First-principles data

Task: estimate the r2SCAN+rVV10 result for Sr2Au2Bi in P4/mbm.
Answer: calculated bandgap 0.00 eV

Task: estimate the G0W0 with spin-orbit coupling result for BiScO₃ in R3c.
Answer: calculated bandgap 4.23 eV